Calculations on the band of the rock of NH2 bonded to Si (3 modes per cell) at the reacting site after the step N-H* + MoO2Cl2 → N-MoO2Cl* + HCl on Si(100)-(2×1), with one NH2 and one H on each dimer, and every NH2 on the same side of the row (1.2 nm² cell) with DFT-PBEsol (remark: not checked against measurements; the product may have lower forms) yield an integrated IR absorption intensity per cell, polarised along the surface normal of 1.7 km/mol.